First-principles data

Task: estimate the DFT (LDA) result for ZrCoH3 (100) (Cmcm, No. 63) (3.5 Å film).
Answer: total magnetic moment per atom 0.22 μ_B/atom

Q: What does DFT (r2SCAN) give for CoNiAlIn (I4/mmm)?
A: The total magnetic moment per atom is 0.22 μ_B/atom.

Q: What does vdW-DF-cx give for B2 NiMn (Pm-3m, No. 221)?
A: The total magnetic moment per atom is 2.17 μ_B/atom.

Task: estimate the DFT-PBE result for Sm (0001) (R-3m, No. 166) (6.1 Å film) (remark: doubtful).
Answer: total magnetic moment per atom 6.53 μ_B/atom

Q: What does DFT-PBE give for Fe2Ni (10-11) (P-3m1, No. 164) (9.9 Å film)?
A: The total magnetic moment per atom is 1.98 μ_B/atom.

Task: estimate the DFT-PBE result for Co3PdAg5Sn3 (P3m1).
Answer: total magnetic moment per atom 0.35 μ_B/atom

Q: What does revPBE give for a (110) film of Rh (about 13 Å thick, with Ni for the outermost Rh)?
A: The total magnetic moment per atom is 0.15 μ_B/atom.

Task: estimate the DFT-PBEsol result for a (111) film of MnPt3 (about 9 Å thick).
Answer: total magnetic moment per atom 1.09 μ_B/atom

Task: estimate the RPBE result for D019 MoCo3 (10-10) (8.8 Å film).
Answer: total magnetic moment per atom 0.43 μ_B/atom

Q: What does hybrid DFT (HSE06) give for CrNbSe4 (Pmn2_1, No. 31)?
A: The total magnetic moment per atom is 0.48 μ_B/atom.

Q: What does DFT-PBEsol give for the (10-10) surface of CrTaC2 (R-3m) (5.3 Å film)?
A: The total magnetic moment per atom is 0.06 μ_B/atom.

Task: estimate the DFT (r2SCAN) result for a film with its surfaces parallel to the (110) planes of MnCoPtNi (about 8 Å thick (on the ordered crystal's own axes), with W for the outermost Mn).
Answer: total magnetic moment per atom 0.97 μ_B/atom

Q: What does DFT-PBE give for a (110) film of IrCoAl2 (about 8 Å thick, with Pt for the outermost Al)?
A: The total magnetic moment per atom is 0.36 μ_B/atom.

Q: What does DFT-PBE give for C2/c FeSiO3 clinopyroxene?
A: The total magnetic moment per atom is 0.80 μ_B/atom.

Q: What does DFT-PBEsol give for NiFe (11-20) (P-6m2, No. 187) (7.4 Å film)?
A: The total magnetic moment per atom is 1.71 μ_B/atom.

Q: What does SCAN give for a two-dimensional (2D) nanosheet of CrBr3 (R-3, No. 148) (1 layer)?
A: The total magnetic moment per atom is 0.75 μ_B/atom.

Task: estimate the DFT-PBEsol result for rhombohedral V2O3 (0001) (4.7 Å film).
Answer: total magnetic moment per atom 0.78 μ_B/atom

Q: What does DFT-PBEsol give for MnFeNi2 (Pmmm, No. 47) (remark: not the ground state)?
A: The total magnetic moment per atom is 1.21 μ_B/atom.

Q: What does DFT (r2SCAN) give for a (100) film of Ni2Ag3 (about 8 Å thick, with Au for the outermost Ag)?
A: The total magnetic moment per atom is 0.25 μ_B/atom.

Task: estimate the LDA+U result for MgVF5 (C2/c).
Answer: total magnetic moment per atom 0.29 μ_B/atom

Task: estimate the LDA (VWN) result for a two-dimensional (2D) nanosheet of CrOCl (Pmmn, No. 59) (2 layers).
Answer: total magnetic moment per atom 1.00 μ_B/atom

Task: estimate the LDA+U result for ordered Hf0.5Ti0.5VO4 (Pm, No. 6).
Answer: total magnetic moment per atom 0.17 μ_B/atom

Q: What does DFT-PBEsol give for CoNiCu (11-20) (P3m1, No. 156) (3.7 Å film)?
A: The total magnetic moment per atom is 0.88 μ_B/atom.

Q: What does rev-vdW-DF2 give for MnNi2Cl6 (C2/m)?
A: The total magnetic moment per atom is 1.00 μ_B/atom.